BaMgIn3, (100) film, about 7 Å thick, with Al for the outermost In; optPBE-vdW; near-Fermi-level density of states (DOS, window half-width ≈ 0.2 eV): 0.733 states/eV per atom
double perovskite Cs2NaSbCl6 (Fm-3m, cubic), neutral Na self-interstitial, 30-site supercell; DFT-LDA; total spin magnetic moment of the cell: 1 μB; max. atomic spin moment m_s: 0.834 μB
Nb2RuAl3 (P63/mmc), (10-10) surface, 4.5 Å film; r2SCAN meta-GGA; work function φ: 3.81 eV
Mo3VTe8 (Pmm2, orthorhombic), neutral Te vacancy (site 3 of 4), 24-atom supercell, elemental reference states; HSE06 hybrid DFT (remark: doubtful: it includes the strain energy of another functional's geometry); defect formation energy: 2.05 eV
Ag4Al3 (R3m), neutral Ag vacancy (site 4 of 4), 28-atom cell, Al-rich; SevenNet-l3i5 (machine-learned potential); defect formation energy: 0.62 eV
CrPt6In (P4/mmm, tetragonal), substitutional Cu impurity at the Cr site, 1-in-4 replacement; r2SCAN meta-GGA (remark: doubtful); total spin magnetic moment of the cell: 8.246 μB
Mg2La8In (C2/m, monoclinic), (110) face, 10.4 Å thin film; DFT (PBEsol); near-Fermi-level density of states (DOS, window half-width ≈ 0.2 eV): 1.396 states/eV per atom
Co4Pt5Zn (P4/mmm, tetragonal); WC; near-Fermi-level density of states (DOS, window half-width ≈ 0.2 eV): 1.052 states/eV per atom; electron spin polarization in an energy window around E_F: -65.80 %; max. atomic spin moment m_s: 1.925 μB